First-principles data

formula, space group, case, functional, remark, "change in work of separation per B solute atom vs. the undoped crystal, without surface relaxation [eV]", maximum traction under rigid separation [GPa], relative change in cohesive strength (peak traction) vs. the pure crystal [%]
Al, Fm-3m, "cleavage through a sheet of interstitial B in the (111) plane, 3.63 B per nm² or 1 per 4 primitive cells of the plane, neutral cell, cut between atomic planes 2.30 Å apart", DFT-r2SCAN, not checked against measurements, 0.87, 15.1, 10.9